Computed values

With DFT (r2SCAN), we obtain for the (100) facet of HfNi4Si2 (P42/mnm) (no spin) a surface energy per unit area of 2.44 J/m^2.

With r2SCAN+rVV10, we obtain for FrScO2 (P4/nmm) a magnetic moment of 0.00 μB/atom.